DFT results

bare Ru(0001) vs. hydroxylated monoclinic ZrO$_{2}$($\bar{1}$11) (4.5 bridging OH nm⁻²), initial uptake of bis(ethylcyclopentadienyl)ruthenium after the inhibitor bis(dimethylamino)dimethylsilane (100 Pa; a layer with a one-molecule gap in each cell wherever it stays), P$_{prec}$ = 10 Pa by transition-state theory on rev-vdW-DF2//r²SCAN+rVV10 (no better than guessing on published processes) (remark: this method missed its lab check on sticking probabilities; first steps on ideal surfaces, not a film's selectivity; this approach missed its lab check on selectivity; uptake on Ru(0001) may be too high; uptake on ZrO2 may be too low) -> log10 of the uptake rate on Ru(0001) over that on ZrO2 (150 °C) 26.0